First-principles data

Crystal	Symmetry	System	Theory	Remark	Result
delta-GeS2	I41/acd	F on S's site, site 16d at 0 0.25 0.01	HSE06	-	(+/0) CTL above the VBM 1.79 eV; (+/0) CTL below the CBM 1.56 eV; (0/-) CTL above the VBM 2.00 eV; (0/-) CTL below the CBM 1.36 eV
beta-Si3N4	P63/m	C on Si's site next to a vacancy of N	HSE06	C_Si–v_N can rearrange into a lower defect	(-/2-) CTL above the VBM 3.93 eV; (-/2-) CTL below the CBM 1.85 eV
K8At5Br3	R-3m	H at an interstitial site	r2SCAN+rVV10 with HSE06 band edges	-	(+/0) CTL above the VBM 1.95 eV; (+/0) CTL below the CBM 2.07 eV; (0/-) CTL above the VBM 2.25 eV; (0/-) CTL below the CBM 1.77 eV
romarchite (SnO)	-	H at an interstitial site	r2SCAN	at or just beyond a band edge in HSE06	(+/-) CTL above the VBM 0.43 eV
AgIn2AsS2	I-4m2	Gd on the Ag site	r2SCAN+rVV10 with HSE06 band edges	further charges may be stable; 4f levels left out	(2+/+) CTL above the VBM 0.76 eV; (2+/+) CTL below the CBM 0.04 eV; (+/0) CTL above the VBM 0.79 eV; (+/0) CTL below the CBM 0.01 eV
HfZrO4	Pc	Sc on the Hf site next to Si on the Hf site, ordered mixed crystal	PBE0	the host may rearrange around Sc_Hf–Si_Hf(+1)	(+/0) CTL above the VBM 0.92 eV
rhombohedral SbI3	R-3	interstitial Li	r2SCAN+rVV10 with HSE06 band edges	further charges may be stable	(+/0) CTL above the VBM 2.00 eV; (+/0) CTL below the CBM 0.62 eV
Ca4LaO(BO3)3	Cm	vacant Ca site, site 4b, x/a = 0.13, y/b = 0.32, z/c = 0.34	DD-RSH-CAM	-	(-/2-) CTL above the VBM 2.80 eV; (-/2-) CTL below the CBM 5.25 eV
CuBO2	I-42d	Ni on the Cu site	DD-RSH-CAM	-	(+/0) CTL above the VBM 3.25 eV; (+/0) CTL below the CBM 1.51 eV
HgZnS2	Cm	Li on the Zn site, at (0.75, 0, 0.24), Wyckoff 2a	DD-RSH-CAM	-	(+/-) CTL above the VBM 0.47 eV; (+/-) CTL below the CBM 1.44 eV
CuAu-I ordered InGaAs2	P-4m2	Si on the Ga site	r2SCAN+rVV10 with HSE06 band edges	-	(+/0) CTL above the VBM 0.70 eV; (+/0) CTL below the CBM 0.00 eV
LiTaO3	Pnma	vacant Ta site	HSE06	-	(0/-) CTL above the VBM 1.54 eV; (0/-) CTL below the CBM 2.70 eV; (-/5-) CTL above the VBM 1.96 eV; (-/5-) CTL below the CBM 2.28 eV
AgBiF4	P4/mmm	H at an interstitial site	HSE06	-	(+/-) CTL above the VBM 3.08 eV; (+/-) CTL below the CBM 0.73 eV
Mg3ZnO4	P4/mmm	Mg self-interstitial	HSE06	further charges may be stable	(2+/+) CTL above the VBM 3.75 eV; (2+/+) CTL below the CBM 0.77 eV
ZnAl2Te4	I-4	Zn-on-Al antisite defect, site 2b, x/a = 0, y/b = 0, z/c = 0.5	r2SCAN+rVV10 with HSE06 band edges	-	(0/-) CTL above the VBM 0.09 eV; (0/-) CTL below the CBM 2.35 eV
wurtzite GaN	P63mc	Cd on Ga's site next to Cd on Ga's site	HSE06	-	(+/0) CTL above the VBM 0.05 eV; (+/0) CTL below the CBM 3.15 eV; (0/-) CTL above the VBM 0.38 eV; (0/-) CTL below the CBM 2.82 eV; (-/2-) CTL above the VBM 1.33 eV; (-/2-) CTL below the CBM 1.87 eV
K2GeSe3	P-1	vacant Se site, 2i position, fractional coordinates 0.37, 0.81, 0.92	DD-RSH-CAM	further charges may be stable	(2+/+) CTL above the VBM 0.94 eV; (2+/+) CTL below the CBM 2.69 eV; (+/0) CTL above the VBM 1.35 eV; (+/0) CTL below the CBM 2.29 eV
BaSrSn2Se4	P2/m	vacant Se site, crystallographic site 2n, (x, y, z) = (0.26, 0.5, 0.26)	HSE06	further charges may be stable; By its imaginary polar vibration the perfect crystal would distort at 0 K, and these numbers are for the undistorted form	(2+/0) CTL above the VBM 1.08 eV; (2+/0) CTL below the CBM 0.47 eV
Na2AuSb	Cmcm	Mg on the Na site	DD-RSH-CAM	further charges may be stable	(+/0) CTL above the VBM 0.80 eV; (+/0) CTL below the CBM 0.00 eV
wurtzite AlN	P63mc	vacancy of N next to interstitial H	HSE06	the atom fills the vacancy	(2+/0) CTL above the VBM 3.18 eV; (2+/0) CTL below the CBM 2.42 eV
monoclinic HfO2	P21/c	Ba on the Hf site next to La on the Hf site	HSE06	the host may rearrange around Ba_Hf–La_Hf(-1)	(-/3-) CTL above the VBM 1.75 eV; (-/3-) CTL below the CBM 3.94 eV
Ca2Mg2GeSi	P4mm	B on Ge's site	DD-RSH-CAM	-	(0/-) CTL above the VBM 0.01 eV; (0/-) CTL below the CBM 0.38 eV
BiCoSe	P213	vacant Co site	r2SCAN with HSE06 band edges	further charges may be stable	(+/-) CTL above the VBM 0.40 eV; (+/-) CTL below the CBM 0.42 eV
alpha-AlF3	-	Ge on the Al site	r2SCAN with HSE06 band edges	further charges may be stable	(+/-) CTL above the VBM 6.54 eV; (+/-) CTL below the CBM 3.97 eV